DFT results

At the PBE0-D3(BJ) level, the gas-phase reaction Co(tfac)3 → Co(tfac)2 + tfac (tfac: trifluoroacetylacetonato) shows a length of the Co-O bond to the dissociating ligand before dissociation of 1.873 angstrom, a total Wiberg-Mayer bond order to the leaving ligand of 0.80, a Q_Bader(L), L = leaving ligand, reactant geometry of -0.53 e and an electronic bond dissociation energy without fragment relaxation of 326 kJ/mol.